Computed values

We ran DD-RSH-CAM on CdBi₂S₄ (R3̄m) and found that its theoretical minimum vertical band gap is 1.695 eV.